Calculated properties

When LaVSi (space group P4/nmm) is calculated with r2SCAN, the net spin moment is 0.0 μ_B/atom.
When BiMgMnO6 (space group P-1) is calculated with r2SCAN, the net spin moment is 0.1 μ_B/atom.
We ran r2SCAN on Ba8In2Al (space group Immm) and found that its net spin moment is 0.1 μ_B/atom.
When CaCrC (space group P4/nmm) is calculated with r2SCAN+rVV10, the net spin moment is 0.0 μ_B/atom.
We ran r2SCAN on Ca2NiAgN (space group P4/mmm) and found that its net spin moment is 0.0 μ_B/atom.
We ran r2SCAN+rVV10 on C6H8FeN8O2S2 (space group C2/c) and found that its net spin moment is 0.1 μ_B/atom.
We ran r2SCAN on Np2O2Te (space group I4/mmm) and found that its net spin moment is 0.0 μ_B/atom.
When Ba4Co6F19 (space group C2) is calculated with r2SCAN+U, the net spin moment is 0.0 μ_B/atom.
We ran r2SCAN on MgZnMn4S8 (space group I-4m2) and found that its net spin moment is 0.0 μ_B/atom.
When weberite Na2MnGaF7 is calculated with r2SCAN+U, the net spin moment is 0.0 μ_B/atom.
When Rb2Co(SeO4)2·6H2O Tutton's salt is calculated with r2SCAN+U, the net spin moment is 0.1 μ_B/atom.
When U2Co3Al (space group P6_3/mmc) is calculated with r2SCAN, the net spin moment is 0.0 μ_B/atom.
When Bi2NiO6 (space group P42/mnm) is calculated with r2SCAN+U, the net spin moment is 0.0 μ_B/atom.
When Ti8MnPd3 (space group P4/mmm) is calculated with r2SCAN, the net spin moment is 0.0 μ_B/atom.
We ran r2SCAN on ZrTi5Ni6 (space group Cmmm) and found that its net spin moment is 0.0 μ_B/atom.
When MgTi2NiIr2Al2 (space group P-4m2) is calculated with r2SCAN, the net spin moment is 0.0 μ_B/atom.